harmonic transition-state theory on RPBE//rev-vdW-DF2 gives the surface reaction MoCl2_ads → MoCl_ads + Cl_ads on single-crystal Mo(111) a log10 of the forward rate coefficient in s⁻¹ at 200 °C of 9.1, a log10 of the forward rate coefficient in s⁻¹ at 300 °C of 9.7, a log10 of the forward rate coefficient in s⁻¹ at 400 °C of 10.2 and a log10 of the reverse rate constant in s⁻¹ at 300 °C, per site at unit coverages of 9.5.
harmonic transition-state theory on RPBE//rev-vdW-DF2 gives the reaction Ru(C2H5)Cp(CO)2* → Ru(CH3CH)Cp(CO)2* + H* on Ru(0001) precovered with 7.5 H per nm² (simulation cell of 1.59 nm² in the surface plane) (remark: may be too fast, as any rise to the separated fragments isn't counted) a log10 of the forward rate coefficient in s⁻¹ at 200 °C of 10.2, a log10 of the forward rate coefficient in s⁻¹ at 300 °C of 10.7, a log10 of the forward rate coefficient in s⁻¹ at 400 °C of 11.1 and a log10 of the unblocked reaction probability per gas-surface encounter at 300 °C (no blocking by the layer) of -8.7.